First-principles data

DD-r²SCAN run on alpha-Ge, substitutional N (N_{Ge}), net spin 0 μB at charge +1 and 1 μB at charge 0 (remark: such values missed their lab check) finished: vertical emission energy if radiative (electron capture at charge +1) = 0.46 eV, vertical photoionization energy (electron release from charge 0) = 0.52 eV, vertical emission energy if radiative (hole capture at charge 0) = 0.18 eV, vertical photoionization energy (hole release from charge +1) = 0.24 eV
CCSD(T)//PBE0-D3(BJ) run on the gas-phase reaction GeH3(OiPr) → GeH3(OH) + propene (remark: not checked against measurements) finished: reaction enthalpy at 298 K = 59.0 kJ/mol